Simulation summary

HSE06 (partly with r2SCAN force constants) + T-matrix and Boltzmann transport gives Y on Al's site in zinc-blende AlP (F-43m) (neutral, 1e20 defects/cm³) (remark: the same calculation in r2SCAN missed its lab check; from a small supercell, whose images affect the defect strongly) a phonon thermal conductivity at 300 K with the defect's mass mismatch but unchanged force constants of 54.4 W m-1 K-1 and a LTC at 300 K with the defect modelled solely by changes in interatomic force constants of 51.9 W m-1 K-1.
PBEsol gives silicon carbide (P63mc, no. 186) (polytype 4H, unconfined compression, loading axis [2-1-10]) a σ_true (compression positive) at compressive strain ε = 0.8% of 3.80 GPa, a σ_true (compression positive) at compressive strain ε = 2% of 9.82 GPa, a σ_true (compression positive) at compressive strain ε = 4% of 20.7 GPa, a σ_true (compression positive) at compressive strain ε = 6% of 32.5 GPa, a σ_true (compression positive) at compressive strain ε = 8% of 45.8 GPa and a σ_true (compression positive) at compressive strain ε = 10% of 60.4 GPa.
HSE06 (relaxed in HSE06) predicts that hydrogen interstitial (H_i) in a-In-Ga-Zn-O with In:Ga:Zn = 5:1:6 (Fermi energy at E_C, chemical potential set by ½H2) (remark: a learned potential made the glass; not checked against measurements) has a site-to-site standard deviation of the formation energy in charge state +1 of 0.18 eV and a standard deviation σ of the site-resolved formation energies at charge -1 (hydridic H only at charge -1) of 0.29 eV.
ωB97X-D3(BJ) predicts that gaseous CaCl2 (name: calcium dichloride) has a distance from the calcium centre to a ligand chlorine atom of 2.455 Å and an angle subtended at Ca by two Cl atoms of 180 °.
B2GP-PLYP-D3(BJ)//ωB97X-D3(BJ) gives the electron-impact fragmentation of CrOF gas into the cation CrF⁺ and the atomic anion O⁻ (remark: not checked against measurements; spin-contaminated) a 0 K thermochemical threshold energy of 11.41 eV.
rev-vdW-DF2 predicts that cyclic CH(SiCl2)CHCHCHCH adsorbed on Si-terminated TaSi2(10-12) has a net charge of the adsorbed species by Bader analysis of -1.70 e, a work function shift on adsorption at 1 adsorbate per 1.53 nm² of -0.23 eV and a largest harmonic frequency of the adsorbed species of 3127 1/cm.
r2SCAN with HSE06 band edges gives the point defect Au_Si in silicon (remark: unreliable, as a larger cell changes the relaxation energy greatly) an average phonon energy for electron capture in charge state +1 of 36 meV.
ωB97M-V//ωB97X-D3(BJ) predicts that gaseous OsMe3⁻ (anion of: trimethylosmium) has a multiplicity of the most stable spin state of 1.
HSE06 on r2SCAN geometries predicts that an O atom (bonded to 1 Ga and 2 Zn at 1.77 to 1.96 Å) in low-density non-crystalline InGaZnO4 (mass density 4.75 g/cm³) (no defects, quench #7) (remark: such values missed their lab check; a learned potential made the glass) has an electric quadrupole coupling constant C_Q of the O-17 nucleus of -4.61 MHz.
rev-vdW-DF2 gives an adlayer of TiCp on Si-terminated TiSi(210) (axes b < c < a) (A = 0.97 nm²) (remark: the program warned about an electronic state) a work function Φ at 3.1 nm⁻² of 3.80 eV and a Bader net charge per adsorbed species (mean) at 3.1/nm² of 0.50 e.
RPBE//rev-vdW-DF2 predicts that the elementary step CH3C(O)CC(CH)O* + O* → CH2C(O)CC(CH)O* + OH* on Ir(211) has a ΔE‡ from the separately adsorbed reactants of 1.34 eV.
HSE06 gives Ge on Si's site in α-quartz SiO2 (P3221) (charge -1, spin 1/2, about C1 symmetry, nucleus: O with 2 Si at 1.60 to 1.63 Å, 3.29 Å from the atom with the most spin) (remark: a lower, rearranged state exists) a l = 1 component of the spin population in the atom's PAW sphere of 0.004 electrons.
ωB97M-V//ωB97X-D3(BJ) gives gaseous Ta(OH)3 (name: trihydroxotantalum) (remark: the ion is at best metastable) a tantalum 5d content of the orbital containing the added electron in the relaxed negative ion of 89 %, an oxygen 2p content of the orbital containing the added electron in the relaxed negative ion of 4 %, an excess-electron orbital weight outside the occupied free-atom shells (relaxed anion) of 4 % and an rms radius of the added electron's orbital at the anion equilibrium geometry of 1.4 Å.
rev-vdW-DF2 gives Ni(acac) adsorbed on Al/Ni-terminated NiAl(110) (acac: acetylacetonate) a d_min(Ni–Al), adsorbate Ni to surface Al of 2.36 Å, a shortest nickel-nickel bond from adsorbate to surface of 2.38 Å, a d_min(O–Al), adsorbate O to surface Al of 1.90 Å, a longest C–C bond in the adsorbed species of 1.51 Å, a max. Ni-O bond length (adsorbate) of 2.04 Å and a max. C-O bond length (adsorbate) of 1.31 Å.
r2SCAN predicts that a Ga atom (neighbours O at 1.91, 1.91, 1.95, 1.98 and 2.04 Å; H at 1.91 Å; nearest metal Ga at 2.79 Å; 1.91 Å from the defect) at interstitial H (charge 0; as H on metal; nearest metals Zn at 1.7 Å, Ga at 1.9 Å, Ga at 2.6 Å, Zn at 2.8 Å and Ga at 3.4 Å) in non-crystalline Ga-Zn oxide of metal composition Ga:Zn = 2:1 (remark: a learned potential made the glass; the structure isn't a minimum in HSE06; this form is never the stable one in HSE06) has a N_s↑ − N_s↓ in the atom's PAW sphere of -0.007 electrons, a p contribution to the atom's net spin in its projector augmented-wave (PAW) sphere of 0.000 electrons and an atomic d spin population ρ_d within the PAW radius of 0.018 electrons.
B2GP-PLYP-D3(BJ)//ωB97X-D3(BJ) predicts that the gas-phase dissociative ionization e⁻ + CoCl → Co + Cl⁺ + 2 e⁻ (remark: not checked against measurements; the double hybrid and the other functionals disagree; spin-contaminated; an electronic state is unsure) has a 0 K thermochemical threshold energy of 16.13 eV.
HSE06 on r2SCAN geometries gives an O atom (bonded to 1 In, 1 Ga and 2 Zn; 2.70 Å from the defect) at interstitial H (charge +1; as a hydroxyl; nearest metals Zn at 2.3 Å, Ga at 2.4 Å, Zn at 2.9 Å, Zn at 3.0 Å and In at 3.0 Å) in amorphous In-Ga-Zn-O (In:Ga:Zn = 2:1:1) (remark: such values missed their lab check; a learned potential made the glass; the structure isn't a minimum in HSE06) an electric quadrupole coupling constant C_Q of the O-17 nucleus of 1.09 MHz.
TASK gives L10 PtZn (P4/mmm) (remark: not checked against measurements) a total Fermi surface area, summed over both spins of 28.6 Å⁻², a mean Fermi velocity v_F of 13.6 ×10⁵ m/s and a g(E_F), electronic density of states per atom at the Fermi level of 0.198 states/(eV atom).
r2SCAN+rVV10//rev-vdW-DF2 gives SiClN(CH3)2* dissociation to SiN(CH3)2* + Cl* on Si-terminated IrSi(011) (cell axes ordered b < a < c) (remark: the same calculation in rev-vdW-DF2 missed its lab check) an activation barrier relative to the adsorbed reactant of 0.82 eV.
B2GP-PLYP-D3(BJ)//ωB97X-D3(BJ) gives the gas-phase dissociative electron attachment e⁻ + Sn(OH) → Sn⁻ + OH (remark: not checked against measurements) a 0 K thermochemical threshold energy of 2.61 eV.
harmonic transition-state theory on RPBE//rev-vdW-DF2 predicts that the step TiCl2* + H* → TiCl* + HCl* on the Al-terminated γ-TiAl(110) surface has a 300 °C reverse rate constant per site at unit coverages, log10(k/s⁻¹) of 11.5.
ωB97M-V//ωB97X-D3(BJ) predicts that the gas-phase dissociation ZnMe(SiMe3)⁺ → ZnMe + SiMe3⁺ (remark: not checked against measurements) has a dissociation energy D_0 of 1.28 eV.
a collision-limit estimate on PBE0-D3(BJ) with Lindemann falloff gives the gas-phase reaction AlH(N(CH3)2)2 → AlH(N(CH3)2)(CH3N) + CH3 (remark: not checked against measurements) a common logarithm of an upper bound to k in s⁻¹ at 300 °C, N2 bath gas at 100 Pa of -12.3.
r2SCAN+rVV10 predicts that an anti-aligned SnS2 bilayer with a lateral offset midway between those of AbC AcB and AbC BaC stacking (under +4% biaxial strain, stacking listed bottom to top, anions in uppercase) (remark: not checked against measurements) has a relative energy ΔE (reference: AbC AcB stacking) of 21.65 meV per unit cell and a vertical distance between the nearest atomic planes of adjacent layers of 3.132 Å.